Relaxed structures from a DFT study of these cases:
- N on O's site with added F near the interface of amorphous SiO2 on amorphous InGaZnO4 (model 2)
- N on O's site near the interface of amorphous SiO2 on amorphous InGaZnO4 (model 2)

They can include metastable forms and reference structures, such as a clean host or a free molecule. Learned potentials proposed many of the starting structures, and made any amorphous part.

A periodic cell (Ga20In20NO149Si35Zn20, charge +5), relaxed in r2SCAN:
245
Lattice="11 0 0 0 11 0 0 0 26.7144" pbc="T T T"
O 3.541 9.041 0.022
Zn 8.725 1.352 0.071
O 4.516 3.198 0.054
O 1.154 6.986 0.108
O 6.725 1.48 0.32
In 10.673 9.149 0.297
Zn 10.73 3.441 0.513
O 7.019 3.994 0.633
O 6.521 6.927 0.732
O 6.487 9.546 0.723
Ga 2.538 10.366 0.832
O 9.348 10.701 0.891
Zn 5.605 0.206 1.192
Zn 2.753 7.645 1.153
O 3.757 0.477 1.537
Zn 0.057 6.063 1.536
Zn 2.755 2.165 1.586
O 9.379 2.517 1.629
O 3.836 6.203 1.654
O 1.33 9.238 1.707
O 9.093 5.617 1.831
O 0.969 4.3 1.855
O 9.612 8.234 2.009
In 8.024 9.686 2.238
Zn 10.207 0.812 2.275
O 1.063 1.366 2.506
In 5.579 6.742 2.597
In 8.039 3.755 2.664
O 3.37 3.193 3.055
In 2.782 5.181 3.053
Ga 8.744 6.961 3.091
O 3.486 8.734 3.131
O 1.099 6.787 3.18
O 6.227 10.708 3.247
O 7.168 8.017 3.36
O 6.802 5.275 3.515
Ga 1.616 8.597 3.491
O 8.898 0.068 3.619
O 6.714 2.418 3.637
In 0.484 3.159 3.573
Ga 4.586 10.041 3.783
Zn 4.843 2.449 3.956
O 9.658 3.922 4.117
Zn 1.801 0.672 4.206
O 3.737 0.589 4.429
Ga 7.333 0.916 4.478
O 4.419 6.228 4.463
O 0.912 9.921 4.595
O 9.384 6.88 4.831
O 1.77 4.533 4.874
O 0.473 1.794 5.233
Ga 5.986 5.167 5.187
In 0.4 6.212 5.163
Zn 10.044 0.015 5.255
Zn 6.937 8.576 5.272
O 4.97 9.09 5.422
O 1.925 7.744 5.533
Ga 3.809 7.584 5.618
O 4.821 3.736 5.714
O 8.638 1.318 5.856
In 9.437 3.198 6.046
O 6.173 0.969 6.126
Ga 2.981 3.771 6.149
O 6.725 6.745 6.062
O 8.359 9.541 6.17
O 7.547 4.311 6.274
Ga 8.509 6.031 6.34
In 4.217 0.328 6.476
Ga 1.232 9.41 6.457
O 10.25 5.226 6.618
O 2.754 2.01 6.765
O 0.061 10.816 6.971
Zn 6.319 2.865 7.091
Ga 0.844 1.503 7.221
O 2.866 9.846 7.202
Zn 7.795 0.286 7.337
O 4.017 6.811 7.304
O 0.118 8.3 7.588
Ga 9.281 8.794 7.564
O 2.281 4.556 7.669
O 10.579 2.79 7.778
Zn 5.895 7.139 7.804
O 8.709 7.051 7.994
Zn 0.304 4.545 8.115
Ga 2.828 6.084 8.521
O 4.593 0.529 8.555
O 7.524 1.901 8.557
O 5.141 3.21 8.734
Zn 3.294 2.126 8.833
O 5.741 8.741 8.818
O 8.52 9.941 8.832
O 6.637 5.694 8.898
O 1.54 1.317 9.007
In 3.864 9.606 9.05
O 0.839 6.045 9.307
Ga 0.767 7.878 9.274
Ga 8.32 6.024 9.511
O 2.686 7.825 9.6
Ga 8.638 2.706 9.816
Ga 5.492 4.654 9.794
O 9.289 4.497 9.937
In 5.777 1.47 9.98
O 3.792 5.458 10.041
Zn 9.791 10.633 10.114
In 7.099 9.052 10.317
O 9.918 1.527 10.4
Ga 0.712 1.983 10.476
O 0.086 9.103 10.463
O 3.752 2.387 10.844
O 1.244 3.686 11.017
Zn 0.005 5.169 10.992
O 8.146 7.19 10.97
O 3.477 10.402 10.953
O 7.332 2.343 11.217
Ga 3.636 7.069 11.273
O 6.144 10.747 11.254
Ga 3.069 4.083 11.366
O 5.951 4.852 11.57
O 8.666 9.866 11.648
O 5.381 7.822 11.662
In 1.609 9.936 11.684
O 1.148 0.975 11.942
O 2.804 5.71 12.343
O 10.905 6.543 12.28
In 9.701 8.194 12.321
In 7.696 0.602 12.467
O 2.83 8.281 12.457
In 6.809 6.451 12.618
In 4.582 9.637 12.578
Zn 6.164 3.333 12.685
In 2.805 1.672 12.948
O 3.962 3.469 13.089
Zn 1.437 7.078 13.288
O 0.425 9.143 13.371
O 6.271 1.732 13.681
O 7.725 4.654 13.677
O 8.282 7.488 13.81
O 2.529 10.688 13.78
O 9.071 0.856 13.903
In 3.596 5.16 14.233
O 5.585 10.336 14.196
O 5.369 6.345 14.279
Si 1.234 10.015 14.531
O 2.037 2.784 14.741
Si 5.645 0.797 14.857
Si 8.417 4.237 15.004
O 2.194 6.504 15.083
Si 9.583 0.021 15.153
O 0.215 0.091 15.166
O 4.168 1.423 15.213
O 9.023 9.502 15.188
N 0.24 2.648 15.292
Si 8.231 8.119 15.33
O 7.94 2.917 15.662
Si 5.394 7.239 15.669
O 4.104 8.191 15.691
O 6.675 8.181 15.747
O 1.626 9.005 15.712
O 9.571 4.981 15.805
Si 3.185 2.502 15.888
O 3.97 3.965 16.094
Si 2.583 7.774 16.08
O 6.503 0.864 16.237
O 0.116 2.79 16.374
O 9.135 0.732 16.539
O 8.884 7.264 16.533
Si 7.835 1.643 16.713
O 5.276 6.113 16.84
O 2.485 2.04 17.21
Si 9.267 5.871 17.228
Si 4.698 4.721 17.416
O 2.505 7.47 17.638
O 5.862 3.76 17.92
O 8.099 5.001 17.926
O 7.905 2.296 18.169
O 10.452 6.106 18.26
O 0.464 0.793 18.351
O 3.585 4.866 18.536
Si 1.748 1.771 18.628
Si 7.328 3.737 18.631
O 1.231 3.186 19.196
Si 2.526 7.888 19.214
O 9.787 9.718 19.338
O 2.943 9.423 19.438
Si 10.717 0.04 19.601
O 2.853 1.06 19.557
Si 10.806 6.524 19.822
O 1.074 7.507 19.784
O 3.594 6.997 20.015
Si 3.737 5.402 20.086
O 7.344 3.79 20.22
O 9.783 1.112 20.389
Si 2.544 10.685 20.378
Si 1.19 3.937 20.64
O 0.075 5.118 20.588
O 5.2 5.117 20.61
O 9.653 7.394 20.551
O 0.95 10.622 20.579
Si 9.248 8.959 20.717
O 2.614 4.645 20.943
O 7.667 8.995 21.098
Si 6.419 4.442 21.395
O 0.96 2.778 21.738
O 3.258 10.765 21.796
Si 9.309 0.581 21.856
O 9.811 9.985 21.906
O 7.697 0.495 22.007
O 7.248 5.595 22.126
Si 7.185 9.968 22.332
O 5.829 3.307 22.374
O 5.595 9.835 22.389
O 9.953 1.553 22.966
Si 4.343 10.656 22.966
Si 0.396 2.266 23.152
O 9.429 4.908 23.387
Si 8.126 5.89 23.441
O 8.807 7.37 23.444
O 4.865 1.09 23.486
Si 5.23 2.641 23.7
O 7.799 9.684 23.826
O 1.295 1.208 24.017
O 3.827 3.333 24.216
O 0.43 3.531 24.156
O 3.686 9.838 24.206
O 0.688 6.081 24.365
Si 10.606 4.873 24.464
Si 8.813 8.604 24.486
O 7.272 5.634 24.762
O 6.308 2.857 24.903
O 2.971 7.33 24.876
O 10.243 9.07 25.03
Si 3.912 8.606 25.202
O 5.479 8.214 25.286
Si 1.839 6.332 25.457
Si 1.025 1.269 25.616
Si 3.277 3.504 25.713
O 2.544 4.921 25.905
O 8.077 8.085 25.895
O 10.043 4.861 26.018
O 10.584 1.839 26.073
O 2.2 2.332 26.262
O 1.273 10.842 26.331
Si 6.139 2.922 26.514
Si 6.558 8.24 26.481
In 8.077 5.653 26.606

A periodic cell (Ga20In20NO149Si35Zn20, charge +3, net moment 2 μB), relaxed in r2SCAN:
245
Lattice="11 0 0 0 11 0 0 0 26.7144" pbc="T T T"
O 4.67 3.145 0.017
In 8.325 5.821 0.061
Zn 8.983 1.138 0.225
O 6.944 1.467 0.227
Zn 10.72 3.513 0.551
O 7.162 3.966 0.57
O 6.537 6.908 0.667
Zn 5.802 0.148 0.901
O 6.701 9.467 0.875
O 9.691 10.505 0.969
Zn 2.716 7.633 1.075
Ga 2.48 10.487 1.064
O 9.655 7.771 1.166
Zn 2.389 2.459 1.734
O 3.818 6.281 1.745
O 1.5 9.063 1.833
O 4.177 10.954 1.801
O 9.595 2.397 1.872
O 1.048 4.011 1.971
O 9.025 5.32 2.035
O 1.578 0.774 2.179
In 8.412 9.178 2.185
Zn 10.652 6.597 2.256
Zn 10.522 0.588 2.456
In 7.852 3.416 2.54
In 5.617 6.664 2.579
O 3.514 3.256 3.03
In 2.74 5.167 3.141
O 1.282 6.724 3.256
O 6.612 1.992 3.429
O 7.334 7.647 3.364
Ga 4.545 10.203 3.471
O 8.927 10.711 3.528
In 10.957 3.343 3.595
O 6.699 5.046 3.61
Ga 1.684 8.534 3.644
Ga 8.378 6.011 3.705
O 3.562 8.671 3.808
O 6.328 10.153 3.868
Zn 4.811 2.334 4.075
Zn 1.898 0.677 4.249
O 0.16 1.475 4.348
O 9.158 4.038 4.329
O 9.822 6.947 4.275
Ga 7.392 0.613 4.39
O 3.825 0.555 4.531
O 4.391 6.154 4.517
O 0.942 9.858 4.72
O 1.507 4.485 4.976
Zn 6.939 8.623 5.156
Zn 10.06 10.839 5.202
Ga 5.784 5.09 5.33
In 0.286 6.219 5.481
Ga 3.747 7.598 5.595
O 8.644 1.198 5.668
O 4.629 3.583 5.705
O 1.826 7.647 5.731
Ga 2.777 3.62 6.086
O 6.74 6.723 6.073
O 5.077 8.87 6.082
O 8.486 9.389 6.128
O 6.186 0.931 6.313
In 9.006 3.148 6.283
O 7.132 4.216 6.43
O 2.469 1.811 6.467
In 4.388 10.923 6.504
Ga 1.154 9.349 6.609
O 9.736 5.341 6.789
O 0.026 10.873 6.995
Ga 7.95 5.864 7.185
Zn 7.859 0.335 7.301
Zn 6.131 2.684 7.3
O 3.94 6.621 7.285
O 2.766 9.833 7.333
Ga 0.863 1.442 7.397
O 10.791 2.93 7.367
Zn 5.648 7.531 7.619
Ga 9.248 8.739 7.642
O 0.056 8.268 7.764
O 2.626 4.139 7.853
O 7.98 2.292 8.168
Zn 10.876 4.616 8.258
Zn 3.315 2.324 8.502
Ga 2.842 5.861 8.536
O 8.57 7.217 8.483
O 4.473 0.583 8.61
O 6.718 5.668 8.715
O 8.513 10.117 8.745
O 5.601 8.761 9.047
O 1.667 1.451 9.089
O 5.187 3.04 9.101
O 0.992 5.976 9.061
In 3.692 9.646 9.189
Ga 0.736 7.815 9.583
O 2.706 7.775 9.728
Ga 8.595 2.759 9.824
Ga 5.628 4.679 9.789
O 9.398 4.562 9.891
Zn 9.976 10.76 9.912
Ga 8.124 5.986 9.998
O 3.925 5.408 10.138
O 10.021 1.681 10.239
In 7.232 9.121 10.218
O 0.493 9.577 10.165
In 5.197 1.272 10.489
Ga 0.8 2.108 10.545
O 1.424 3.786 10.978
Zn 0.171 5.234 11.017
O 7.297 2.208 11.095
O 3.588 10.602 11.08
O 6.836 4.971 11.197
Ga 3.576 7.104 11.303
O 8.04 7.365 11.251
O 0.052 7.131 11.431
O 8.873 10.011 11.443
O 6.209 10.608 11.388
Ga 3.223 4.199 11.527
O 3.702 2.363 11.564
O 5.298 7.679 11.795
In 1.641 10.104 11.789
O 1.002 1.09 12.045
In 7.79 0.603 12.42
O 2.554 5.845 12.357
In 9.573 8.341 12.46
O 2.833 8.448 12.463
In 4.679 9.555 12.624
Zn 6.441 3.505 12.687
O 4.725 4.485 12.764
In 6.714 6.424 12.852
O 10.629 4.601 13.043
In 2.566 1.733 13.23
Zn 1.412 7.28 13.228
O 6.324 1.771 13.548
O 0.364 9.043 13.478
N 10.032 3.671 13.593
O 2.285 10.761 13.913
O 7.596 4.698 13.951
O 8.319 7.51 13.986
O 8.511 10.819 14.107
In 3.6 5.4 14.242
O 5.301 10.491 14.273
O 2.378 3.445 14.487
O 5.313 6.685 14.455
Si 1.037 10.045 14.661
Si 5.574 0.977 14.758
Si 8.785 4.073 14.85
O 4.104 1.737 15.014
O 10.932 0.098 15.142
O 2.198 6.756 15.06
Si 9.393 10.643 15.417
O 8.316 2.728 15.559
Si 8.215 7.976 15.577
Si 3.227 2.898 15.777
Si 5.369 7.563 15.836
O 6.689 8.475 15.829
O 9.375 9.063 15.797
O 9.699 4.923 15.883
O 4.046 8.479 15.87
O 1.501 9.145 15.899
O 4.149 4.228 16.13
O 6.335 1.145 16.171
Si 2.538 7.944 16.157
O 8.841 0.434 16.694
Si 7.795 1.642 16.662
O 8.373 6.851 16.713
O 2.373 2.328 16.977
O 5.257 6.459 17.027
Si 9.352 5.708 17.289
Si 4.855 4.965 17.462
O 2.473 7.494 17.686
O 6.133 4.113 17.846
O 10.569 6.335 18.137
O 0.432 0.946 18.193
O 7.78 2.216 18.152
O 8.603 4.723 18.303
Si 1.731 1.919 18.42
O 3.748 4.886 18.604
Si 7.445 3.687 18.702
O 1.262 3.265 19.168
Si 2.554 7.953 19.246
O 9.838 9.832 19.207
O 2.874 1.126 19.259
O 2.995 9.49 19.423
Si 10.731 0.182 19.459
Si 10.841 6.629 19.738
O 1.114 7.608 19.865
O 3.635 7.062 20.031
Si 3.787 5.467 20.135
Si 2.577 10.838 20.224
O 9.797 1.218 20.299
O 7.243 3.659 20.28
O 9.649 7.49 20.424
O 0.983 10.796 20.43
O 0.079 5.202 20.489
Si 1.191 4.018 20.605
Si 9.264 9.06 20.56
O 5.219 5.215 20.76
O 2.611 4.726 20.935
O 7.671 9.12 20.897
Si 6.376 4.356 21.454
O 3.271 0.005 21.661
O 0.962 2.881 21.739
Si 9.334 0.647 21.756
O 9.825 10.053 21.771
O 7.717 0.584 21.888
Si 7.161 10.057 22.145
O 5.564 9.942 22.163
O 5.689 3.18 22.309
O 7.252 5.379 22.299
Si 4.308 10.675 22.849
O 9.999 1.562 22.903
Si 0.433 2.278 23.141
O 8.709 7.369 23.336
O 9.555 4.962 23.401
Si 8.187 5.84 23.521
O 4.847 1.013 23.585
O 7.734 9.714 23.632
Si 5.21 2.574 23.698
O 1.32 1.208 24.019
O 3.64 9.744 23.996
O 3.844 3.304 24.241
O 0.452 3.48 24.214
O 0.872 6.004 24.281
Si 8.749 8.653 24.317
Si 10.719 4.878 24.485
O 6.376 2.833 24.809
O 3.186 7.257 24.809
O 10.191 9.168 24.764
O 7.485 5.611 24.932
Si 3.894 8.676 25.176
O 5.494 8.456 25.345
Si 1.992 6.329 25.392
Si 1.105 1.247 25.636
O 8.045 8.192 25.744
Si 3.369 3.481 25.763
O 2.65 4.914 25.968
O 10.175 4.903 26.04
O 10.688 1.832 26.172
O 2.296 2.3 26.297
O 1.381 10.783 26.278
Si 6.29 2.913 26.42
Si 6.609 8.262 26.476
O 1.254 7.139 26.599
In 10.915 9.009 26.664
O 3.42 9.141 26.661

A periodic cell (Ga20In20NO149Si35Zn20, charge +1), relaxed in r2SCAN:
245
Lattice="11 0 0 0 11 0 0 0 26.7144" pbc="T T T"
In 8.442 5.767 0.092
In 0.033 9.005 0.066
O 3.558 9.034 0.143
Zn 9.068 1.132 0.233
O 7.03 1.425 0.164
O 7.286 3.923 0.526
Zn 10.774 3.489 0.599
O 6.732 6.88 0.73
O 6.829 9.453 0.917
Zn 5.931 0.143 0.964
O 9.779 10.516 0.998
Ga 2.582 10.492 1.097
Zn 2.713 7.538 1.232
O 9.768 7.774 1.29
Zn 2.401 2.514 1.719
O 3.997 6.207 1.687
O 4.269 0.022 1.788
O 9.599 2.387 1.802
O 1.478 9.147 1.809
O 1.071 4.046 2.005
O 9.119 5.297 2.097
O 1.661 0.816 2.157
Zn 10.748 6.529 2.347
In 8.525 9.195 2.262
Zn 10.604 0.686 2.446
In 7.935 3.412 2.573
In 5.769 6.619 2.583
O 1.525 6.801 2.947
O 3.541 3.275 3.013
In 2.871 5.207 3.167
O 6.65 1.975 3.358
O 7.511 7.609 3.46
Ga 4.61 10.23 3.451
O 8.979 10.775 3.549
Ga 1.658 8.56 3.623
O 6.801 5.037 3.653
O 3.569 8.722 3.686
In 0.08 3.556 3.757
Ga 8.539 5.952 3.838
O 6.408 10.157 3.771
Zn 4.872 2.364 4.017
Zn 1.957 0.788 4.24
O 0.2 1.597 4.265
Ga 7.411 0.641 4.413
O 9.187 4.031 4.408
O 4.501 6.216 4.402
O 10.108 6.716 4.43
O 3.899 0.597 4.473
O 0.961 9.976 4.619
O 1.571 4.588 5.076
Zn 6.938 8.651 5.122
Zn 10.124 0.053 5.151
Ga 5.79 5.125 5.345
Ga 3.761 7.684 5.402
O 1.833 7.741 5.547
O 4.624 3.604 5.625
O 8.664 1.302 5.659
O 5.055 8.98 5.944
Ga 2.801 3.536 6.082
In 0.304 6.267 6.098
O 6.195 0.942 6.229
O 6.727 6.74 6.17
O 8.352 9.521 6.15
O 2.387 1.732 6.279
In 9.078 3.203 6.422
O 7.099 4.221 6.421
In 4.335 0.046 6.484
Ga 1.149 9.429 6.456
O 0 10.893 6.936
O 4.019 6.614 6.963
O 9.651 5.238 7.097
Zn 6.147 2.684 7.238
Zn 7.852 0.334 7.275
Ga 7.862 5.799 7.311
O 2.73 9.892 7.263
Ga 0.91 1.408 7.4
O 10.892 2.928 7.506
Zn 5.564 7.721 7.476
O 10.964 8.288 7.507
Ga 9.147 8.832 7.617
O 2.774 4.009 7.867
O 8.018 2.217 8.125
Ga 3.036 5.819 8.247
O 1.166 6.077 8.197
O 8.501 7.315 8.431
O 4.456 0.662 8.587
Zn 0.183 4.406 8.744
O 8.359 10.078 8.814
Zn 3.308 2.426 8.872
O 5.366 3.092 8.98
O 7.212 5.295 9.02
O 5.461 8.799 8.982
O 1.671 1.275 9.089
Ga 0.748 7.744 9.235
In 3.598 9.793 9.168
O 2.595 7.928 9.621
O 4.244 5.852 9.652
Ga 8.574 2.651 9.789
Ga 5.673 4.693 9.818
Ga 8.722 6.085 9.894
Zn 9.764 10.568 10.071
O 9.925 1.471 10.229
O 9.398 4.304 10.192
O 0.222 9.305 10.231
In 7.011 8.967 10.303
In 5.283 1.421 10.425
O 10.666 6.6 10.363
Ga 0.697 1.897 10.497
O 0.99 3.738 10.674
O 3.619 2.631 10.908
Ga 3.731 7.122 11.019
O 7.303 2.182 11.089
O 3.439 10.632 11.087
O 7.971 7.181 11.183
O 6.055 10.668 11.329
Ga 2.697 4.015 11.597
O 5.938 4.81 11.621
O 8.629 9.824 11.604
O 5.354 7.912 11.716
In 1.548 9.945 11.69
Zn 10.518 4.532 11.858
O 2.825 5.777 11.918
N 10.776 6.505 11.897
O 0.894 0.928 12.035
In 7.604 0.508 12.434
In 9.531 8.146 12.446
O 2.803 8.332 12.355
Zn 6.779 3.464 12.647
In 6.647 6.442 12.736
In 4.488 9.651 12.672
Zn 1.523 6.946 12.82
O 2.198 3.535 13.301
O 6.088 1.888 13.433
O 0.291 9.024 13.363
O 8.036 4.744 13.489
In 1.781 1.582 13.761
O 10.437 3.828 13.764
O 8.925 0.863 13.875
O 8.151 7.544 13.921
O 2.314 10.577 13.945
O 5.418 10.569 14.242
O 5.479 6.21 14.372
Si 9.069 4.217 14.61
Si 1.011 9.828 14.586
Si 5.488 1.101 14.719
In 1.149 4.525 14.823
O 1.698 6.463 15.009
O 0.06 0.041 15.095
O 3.976 1.706 15.084
Si 9.421 0.064 15.156
O 8.811 9.577 15.259
O 3.823 8.006 15.412
Si 7.997 8.196 15.404
O 8.295 3.126 15.494
Si 5.232 7.186 15.593
O 1.605 2.666 15.659
O 9.826 5.18 15.769
O 6.426 8.284 15.772
O 1.367 8.893 15.829
O 6.427 1.35 16.028
Si 2.358 7.63 15.99
Si 3.158 2.585 16.191
O 3.732 4.099 16.265
O 9.012 0.813 16.515
Si 7.866 1.94 16.515
O 8.701 7.35 16.584
O 5.07 6.312 16.96
Si 9.297 5.972 17.139
Si 4.617 4.848 17.427
O 3.075 1.849 17.594
O 2.472 7.365 17.574
O 5.893 3.95 17.768
O 8.201 5.11 17.925
O 7.896 2.472 18.032
O 10.513 6.257 18.15
O 0.703 0.787 18.419
Si 7.32 3.892 18.52
O 3.698 4.853 18.735
Si 1.997 1.736 18.796
Si 2.545 7.886 19.123
O 1.445 3.186 19.248
O 2.928 9.444 19.32
O 9.853 9.759 19.278
Si 10.837 0.036 19.587
Si 10.837 6.554 19.73
O 1.119 7.519 19.769
O 2.904 1.04 19.937
O 3.636 7.089 19.988
O 7.252 3.94 20.116
Si 3.788 5.506 20.215
O 9.921 1.126 20.379
O 0.092 5.116 20.447
O 9.683 7.417 20.477
Si 2.566 10.549 20.47
Si 9.29 8.984 20.639
O 0.969 10.489 20.621
Si 1.255 3.992 20.652
O 5.203 5.335 20.907
O 7.704 9.045 21.001
O 2.607 4.795 21.052
Si 6.456 4.482 21.423
Si 9.402 0.587 21.829
O 0.989 2.855 21.77
O 7.781 0.534 21.937
O 9.84 9.976 21.858
O 3.239 10.386 21.899
O 5.872 3.235 22.26
O 7.386 5.455 22.272
Si 7.258 10.005 22.265
O 5.675 9.846 22.36
O 10.063 1.515 22.967
Si 4.393 10.575 22.998
Si 0.493 2.257 23.185
O 4.832 1.088 23.343
O 9.668 4.982 23.405
O 8.844 7.395 23.378
Si 8.303 5.865 23.533
Si 5.306 2.599 23.614
O 7.877 9.727 23.745
O 1.421 1.204 24.022
O 3.969 3.351 24.196
O 0.526 3.474 24.231
O 0.984 6 24.286
Si 8.906 8.651 24.399
O 3.866 9.889 24.352
Si 10.824 4.886 24.505
O 6.467 2.761 24.75
O 3.268 7.317 24.819
O 10.347 9.154 24.847
O 7.598 5.607 24.933
Si 2.096 6.356 25.405
O 5.62 8.345 25.444
Si 4.029 8.648 25.365
Si 1.243 1.244 25.651
Si 3.494 3.506 25.731
O 8.197 8.158 25.804
O 2.78 4.938 25.939
O 10.278 4.895 26.054
O 10.821 1.81 26.188
O 2.416 2.337 26.263
O 1.568 10.787 26.262
Si 6.404 2.88 26.372
Si 6.767 8.233 26.546
O 1.341 7.133 26.606
O 4.798 3.16 26.681

A periodic cell (Ga20In20NO149Si35Zn20, charge +4, net moment 1 μB), relaxed in r2SCAN:
245
Lattice="11 0 0 0 11 0 0 0 26.7144" pbc="T T T"
In 8.342 5.846 0.076
Zn 8.981 1.138 0.175
O 6.95 1.486 0.199
Zn 10.733 3.52 0.506
O 7.169 3.982 0.568
O 6.549 6.928 0.673
Zn 5.796 0.172 0.86
O 6.66 9.476 0.878
O 9.671 10.508 0.949
Zn 2.72 7.604 1.011
Ga 2.488 10.473 1.026
O 9.648 7.772 1.145
Zn 2.414 2.457 1.667
O 3.814 6.272 1.735
O 1.507 9.046 1.79
O 4.172 10.972 1.774
O 9.607 2.403 1.854
O 1.072 4.008 1.925
O 9.044 5.324 2.041
O 1.57 0.777 2.125
Zn 10.65 6.615 2.242
In 8.394 9.185 2.163
Zn 10.519 0.589 2.4
In 7.854 3.412 2.526
In 5.611 6.673 2.57
O 3.511 3.223 3.016
In 2.744 5.139 3.111
O 1.276 6.707 3.252
O 6.618 1.987 3.425
O 7.33 7.653 3.357
Ga 4.551 10.2 3.431
In 10.947 3.346 3.526
O 8.936 10.697 3.533
O 6.706 5.041 3.597
Ga 1.717 8.52 3.587
Ga 8.377 6.024 3.694
O 3.592 8.651 3.77
O 6.324 10.14 3.866
Zn 1.916 0.686 4.147
Zn 4.815 2.32 4.058
O 0.198 1.507 4.338
O 9.168 4.026 4.317
O 9.81 6.968 4.284
Ga 7.382 0.602 4.393
O 3.817 0.54 4.51
O 4.394 6.128 4.522
O 0.984 9.867 4.64
O 1.538 4.468 4.949
Zn 10.108 10.932 5.142
Zn 6.914 8.613 5.152
Ga 5.813 5.074 5.314
In 0.31 6.195 5.415
Ga 3.746 7.568 5.583
O 8.642 1.188 5.661
O 4.648 3.577 5.72
O 1.836 7.652 5.71
O 6.774 6.694 6.033
Ga 2.785 3.618 6.08
O 5.059 8.827 6.096
O 6.173 0.891 6.264
In 9.041 3.12 6.263
O 8.352 9.422 6.257
O 7.179 4.191 6.446
O 2.494 1.819 6.521
Ga 1.19 9.391 6.498
In 4.379 10.892 6.474
O 9.812 5.304 6.748
O 0.046 10.878 6.917
Ga 8.011 5.845 7.128
Zn 6.133 2.643 7.238
Zn 7.854 0.251 7.289
O 3.898 6.62 7.317
Ga 0.853 1.438 7.397
O 2.751 9.848 7.359
O 10.741 2.887 7.464
Zn 5.658 7.473 7.624
O 0.067 8.33 7.67
Ga 9.205 8.724 7.696
O 2.524 4.133 7.853
O 7.903 2.127 8.183
Zn 10.783 4.614 8.35
O 8.712 7.098 8.44
Zn 3.283 2.284 8.482
Ga 2.828 5.805 8.539
O 4.492 0.588 8.611
O 6.658 5.785 8.641
O 8.508 10.024 8.888
O 5.153 3.088 9.019
O 5.622 8.759 9.021
O 1.642 1.387 9.104
O 0.956 5.983 9.243
In 3.757 9.661 9.193
Ga 0.804 7.865 9.302
Ga 5.604 4.733 9.681
Ga 8.564 2.68 9.79
O 9.264 4.459 9.752
O 2.664 7.857 9.762
Ga 8.115 5.945 9.937
O 3.896 5.418 10.13
Zn 9.824 10.682 10.165
O 9.978 1.604 10.31
In 7.136 9.098 10.337
In 5.316 1.34 10.387
O 0.093 9.098 10.503
Ga 0.766 2.029 10.559
O 7.252 2.198 11.113
O 1.453 3.672 11.079
O 6.783 4.997 11.109
O 3.469 10.485 11.111
O 8.075 7.338 11.179
Zn 0.606 5.351 11.257
Ga 3.536 7.096 11.343
O 6.096 10.642 11.409
O 3.8 2.314 11.528
Ga 3.309 4.136 11.531
O 8.716 9.986 11.702
O 5.264 7.745 11.787
In 1.571 9.918 11.779
O 1.029 0.941 12.017
O 2.564 5.747 12.339
O 10.878 6.618 12.395
In 9.631 8.251 12.43
In 7.636 0.59 12.55
Zn 6.47 3.501 12.593
O 2.782 8.319 12.587
In 4.561 9.58 12.727
O 4.779 4.48 12.75
In 6.702 6.472 12.768
In 2.643 1.612 13.129
Zn 1.358 7.194 13.497
O 0.372 9.162 13.504
O 6.297 1.853 13.672
N 9.739 3.104 13.728
O 10.887 3.138 13.68
O 7.734 4.766 13.715
O 8.193 7.652 13.912
O 2.478 10.681 13.92
O 9.055 0.985 13.969
O 5.587 10.47 14.24
In 3.659 5.324 14.259
O 2.514 3.295 14.413
O 5.371 6.627 14.457
Si 1.164 10.052 14.666
Si 5.65 0.951 14.872
Si 8.6 4.183 14.911
O 0.199 0.207 15.217
O 4.161 1.57 15.206
O 2.268 6.64 15.171
Si 9.579 0.169 15.264
O 9.011 9.655 15.275
Si 8.223 8.257 15.437
Si 3.248 2.788 15.79
O 7.834 3.104 15.753
O 9.651 5.02 15.786
Si 5.405 7.481 15.856
O 4.093 8.422 15.858
O 1.544 9.063 15.867
O 6.703 8.403 15.961
O 4.123 4.158 16.147
Si 2.596 7.894 16.207
O 6.479 1.009 16.267
O 8.94 7.325 16.534
O 9.103 0.915 16.599
Si 7.791 1.818 16.769
O 2.301 2.322 16.962
O 5.277 6.356 17.021
Si 9.377 5.915 17.182
Si 4.759 4.91 17.509
O 2.528 7.522 17.746
O 5.937 3.99 18.027
O 8.257 5.093 17.998
O 0.426 0.911 18.205
O 10.6 6.2 18.175
O 7.865 2.403 18.252
Si 1.701 1.908 18.424
O 3.601 4.959 18.596
Si 7.41 3.892 18.696
O 1.226 3.256 19.166
O 9.828 9.812 19.196
O 2.858 1.128 19.257
Si 2.549 7.962 19.316
Si 10.725 0.158 19.473
O 3 9.493 19.489
Si 10.834 6.591 19.763
O 1.084 7.603 19.865
O 3.591 7.056 20.133
Si 3.732 5.457 20.158
O 9.784 1.197 20.294
O 7.43 3.965 20.286
Si 2.568 10.858 20.251
O 9.617 7.46 20.392
O 0.069 5.183 20.541
Si 9.241 9.033 20.545
O 0.973 10.785 20.451
Si 1.169 3.984 20.617
O 5.191 5.167 20.694
O 7.646 9.091 20.872
O 2.592 4.677 20.969
Si 6.414 4.466 21.451
O 3.259 0.069 21.682
Si 9.304 0.623 21.742
O 0.927 2.826 21.72
O 7.686 0.565 21.837
O 9.796 10.027 21.756
O 5.532 9.93 22.117
Si 7.128 10.043 22.108
O 5.817 3.21 22.27
O 7.137 5.555 22.356
Si 4.324 10.711 22.838
O 9.958 1.527 22.904
Si 0.39 2.252 23.126
O 9.476 4.97 23.392
O 8.758 7.413 23.366
O 4.93 1.042 23.535
Si 8.154 5.915 23.547
Si 5.285 2.606 23.648
O 7.692 9.728 23.604
O 1.304 1.206 23.996
O 3.664 9.803 24.008
O 3.9 3.319 24.177
O 0.39 3.476 24.173
O 0.834 5.999 24.231
Si 8.739 8.718 24.318
Si 10.672 4.88 24.446
O 3.148 7.291 24.741
O 6.425 2.876 24.785
O 10.168 9.276 24.759
O 7.466 5.695 24.965
Si 3.893 8.683 25.143
Si 1.972 6.335 25.322
O 5.484 8.424 25.326
Si 1.116 1.245 25.61
Si 3.391 3.494 25.692
O 8.042 8.269 25.75
O 2.657 4.923 25.882
O 10.161 4.907 26.014
O 10.703 1.828 26.165
O 2.318 2.309 26.24
O 1.391 10.781 26.25
Si 6.306 2.941 26.394
O 1.244 7.133 26.549
Si 6.598 8.274 26.466
In 10.909 9.014 26.637
O 3.428 9.128 26.641
O 4.681 3.167 26.684
